Compound, Symmetry, Case, Theory, Remark, On-site force constant of S (softest direction) [eV/Å²], On-site force constant of S (intermediate direction) [eV/Å²], On-site force constant of S (stiffest direction) [eV/Å²]
zinc-blende GeSi, F-43m, "S on Ge's site, ordered model, neutral", hybrid DFT (HSE06), "rough, as its electronic state depends on the k-points; rough, as a distortion around the defect is nearly unstable; the force constants are rough", 3.1, 3.1, 6.2